First-principles data

Q: What does LDA (VWN) give for Mo2WGeSi5 (Cm)?
A: The electronic DOS in a window of about ±0.4 eV centered on the Fermi energy is 0.149 states/eV per atom.

Task: estimate the DFT (PBEsol) result for VCrB4 (Immm).
Answer: calculated bandgap energy 0.00 eV

Task: estimate the HSE06@PBE result for a two-dimensional crystal of HfSSe (P3m1) (number of layers: 5).
Answer: EA 4.72 eV

Task: estimate the DFT (PBEsol) result for Fe2CoPd (Cmcm).
Answer: formation enthalpy 0.07 eV atom⁻¹

Task: estimate the PBE+D3(BJ) result for a two-dimensional crystal of BiSbTe3 (R-3m) (1 monolayer).
Answer: ionisation energy 5.09 eV

Task: estimate the PBE0@PBE result for neutral antisite Al on the In sublattice (AlIn) in ordered GaAl0.5In0.5O3 (R3) (periodic cell with 40 atoms).
Answer: calculated width of the largest electronic gap close to EF 5.111 eV and calculated highest occupied to lowest unoccupied eigenvalue gap 5.111 eV

Q: What does r2SCAN meta-GGA give for a sheet of Zr3SeS5?
A: The ionisation energy is 6.53 eV.

Q: What does r2SCAN meta-GGA give for In3P2Sb (P3m1)?
A: The lattice parameter a is 4.325 Å and the cell length c is 10.65 Å.

Task: estimate the MACE-MPA-0 (machine-learned potential) result for a neutral vacancy on the O sublattice (VO) (site 2 of 3) in thortveitite-type In2Ge2O7 (C2/m) (33-atom supercell, referenced to the pure elements).
Answer: energy of formation 3.29 eV

Task: estimate the DFT (PBE) result for a (0001) slab of rhombohedral Ni3S2 (t_film = 14.0 Å) (remark: doubtful: it includes the strain energy of another functional's geometry).
Answer: surface formation energy 1.20 J/m^2

Task: estimate the LAK result for a neutral vacancy on the Pb sublattice (VPb) (next to 4 Ge) in PbSiGe2 (P3m1) (32-atom supercell, referenced to the pure elements) (remark: doubtful: it includes the strain energy of another functional's geometry).
Answer: energy of formation 0.40 eV

Task: estimate the PBEsol+D3 result for the (110) surface of AlSb (F-43m) (10.9 Å film).
Answer: EA 4.46 eV
When it is measured, the electron affinity is 3.65 eV (single crystal, (110) face, photoelectric threshold minus gap).

Q: What does HSE06@PBE give for rutile MgF2?
A: The calculated bandgap energy is 9.34 eV.
In experiments on it, the optical gap is 11.8 eV (single crystal).

Task: estimate the PET-OMAD-S (machine-learned potential) result for a (010) slab of ordered Ga0.4Al0.6P0.6As0.4 (Cm) (t_film = 7.8 Å).
Answer: surface formation energy 0.85 J/m^2

Task: estimate the DFT (PBEsol) result for the (100) surface of Co2Sb (P4/nmm) (9.3 Å film).
Answer: net magnetization 0.67 μB/atom

Q: What does r2SCAN meta-GGA give for a (110)-oriented slab of HfCd (roughly 9 Å in thickness, a {100} face of the cubic parent, outermost cadmium substituted with gallium)?
A: The electronic DOS in a window of about ±0.2 eV centered on the Fermi energy is 0.753 states/eV per atom.